formula, symmetry, system, theory, surface energy σ [J m⁻²]
BiI₂F, "P-3m1, #164", (10-10) surface, r2SCAN+rVV10, 0.2
Li₂Sc₄HfV₂N₈, "P3m1, #156", (0001) surface, r2SCAN meta-GGA, 0.4
CdTeO₂F₂, "I4₁md, #109", (1 0 0) surface, r2SCAN meta-GGA, 0.3
Zr₃Ti₂Fe₂Pd₄Sn₅, "P4₂/nmc, #137", (1 0 2) surface, r2SCAN meta-GGA, 1.7
Hf2Nb2Mn6GaAl, P3m1, (01-12) surface, r2SCAN meta-GGA, 2.3
Mn₅GeB₂, "I4/mcm, #140", (1 0 2) surface, r2SCAN meta-GGA, 1.9
BaBiPdNbO₆, "R3, #146", (0001) surface, r2SCAN meta-GGA, 0.6
Y₃TiPd₁₂, "Im-3m, #229", (1 1 1) surface, r2SCAN meta-GGA, 1.6